Formula & System & Functional & Remark & Solute segregation energy to the energetically preferred site from a substitutional site in bulk CoSi$_2$ (negative if bound) [eV] \\
\hline
substitutional Mg on Co sites at the Σ11 (113)[1$\bar{1}$0] symmetric tilt grain boundary of fluorite-type CoSi$_2$ & one solute atom per 0.94 nm² & DFT-PBEsol & not checked against measurements & -2.34 \\